First-principles data

Crystal	Symmetry	Case	Method	Remark	Result
β-gallia	C2/m	O monovacancy, charge +1, spin 1/2, on the O site with 3 Ga at a mean 1.91 Å, about Cs symmetry, nucleus: O with 4 Ga at 1.87 to 2.07 Å, 1.87 Å from the atom with the most spin	PBEsol on HSE06 geometries	this charge is never the stable one	¹⁷O A_iso -31.7 MHz; anisotropic ¹⁷O hyperfine coupling constant b (A∥ = a + 2b) -5.40 MHz; nuclear quadrupole coupling constant of ¹⁷O -2.82 MHz; Voronoi spin population of the atom 0.035 electrons
ferroelectric orthorhombic hafnium dioxide	-	O self-interstitial, charge +1, spin 1/2, about C1 symmetry, nucleus: O with 1 O at 1.32 Å and 2 Hf at 2.14 to 2.19 Å, part of the defect and with the most spin	DD-PBE0 on HSE06 geometries	this charge is never the stable one; the electron may be partly the host's own	¹⁷O A_iso -39.7 MHz; anisotropic ¹⁷O hyperfine coupling constant b (A∥ = a + 2b) -87.9 MHz; Voronoi spin population of the atom 0.482 electrons
InGaZnO4	P2/m	Ga on Zn's site next to a vacancy of Zn, Ga and Zn ordered in rows, charge 0, spin 1/2, about Cs symmetry, nucleus: O with 1 Zn at 2.02 Å and 3 In at 2.15 to 2.19 Å, 2.71 Å from the atom with the most spin	PBEsol on HSE06 geometries	this charge is never the stable one	¹⁷O A_iso 1.83 MHz; anisotropic ¹⁷O hyperfine coupling constant b (A∥ = a + 2b) -10.6 MHz; Voronoi spin population of the atom 0.063 electrons
argutite (germanium oxide)	-	N–H complex (N_O–Hᵢ), charge +1, spin 1/2, about Cs symmetry, nucleus: O with 3 Ge at 1.88 to 1.91 Å, 2.69 Å from the atom with the most spin, mean of 2 alike	DD-PBE0 on HSE06 geometries	-	¹⁷O A_iso -1.63 MHz; anisotropic ¹⁷O hyperfine coupling constant b (A∥ = a + 2b) -2.39 MHz; nuclear quadrupole coupling constant of ¹⁷O 7.72 MHz; Voronoi spin population of the atom 0.010 electrons
alpha-Al2O3	R-3c	interstitial O next to interstitial O, charge +2, spin 1, about C1 symmetry, nucleus: O with 1 O at 1.31 Å and 1 Al at 1.79 Å, part of the defect, 3.4 Å from the atom with the most spin	r²SCAN on HSE06 geometries	in a test radical the isotropic part was over 25% off the all-electron value	¹⁷O A_iso -33.4 MHz; anisotropic ¹⁷O hyperfine coupling constant b (A∥ = a + 2b) -45.0 MHz
alpha-quartz silicon dioxide	-	F–F complex (F_O–F_O), charge +1, spin 1/2, about C1 symmetry, nucleus: O with 2 Si at 1.60 to 1.63 Å, 1.6 Å from the atom with the most spin	DD-PBE0 on HSE06 geometries	this charge is never the stable one	¹⁷O A_iso -48.3 MHz; anisotropic ¹⁷O hyperfine coupling constant b (A∥ = a + 2b) -4.94 MHz; nuclear quadrupole coupling constant of ¹⁷O -5.96 MHz; Voronoi spin population of the atom 0.031 electrons
zinc(II) oxide (ZnO)	-	oxygen–zinc divacancy (V_O–V_Zn), charge +1, spin 1/2, about C1 symmetry, nucleus: O with 3 Zn at 1.89 to 1.90 Å, 3.5 Å from the atom with the most spin	DD-PBE0 on HSE06 geometries	-	¹⁷O A_iso -3.63 MHz; anisotropic ¹⁷O hyperfine coupling constant b (A∥ = a + 2b) -3.97 MHz; nuclear quadrupole coupling constant of ¹⁷O 3.19 MHz; Voronoi spin population of the atom 0.022 electrons
monoclinic ZrO2	P21/c	C on O's site, charge -1, spin 1/2, on the O site with 4 Zr at a mean 2.21 Å, about C1 symmetry, nucleus: O with 3 Zr at 2.05 to 2.17 Å, 2.96 Å from the atom with the most spin	DD-PBE0 on HSE06 geometries	this charge is never the stable one	¹⁷O A_iso -6.47 MHz; anisotropic ¹⁷O hyperfine coupling constant b (A∥ = a + 2b) -3.53 MHz; nuclear quadrupole coupling constant of ¹⁷O -0.65 MHz; Voronoi spin population of the atom 0.023 electrons